## Au2InSnBi (space group No. 12)
r2SCAN+rVV10 results
density of states at the Fermi level: 0.39 per eV per atom

## TaNi2Cu (space group Pmmn)
r²SCAN results
density of states at the Fermi level: 0.53 per eV per atom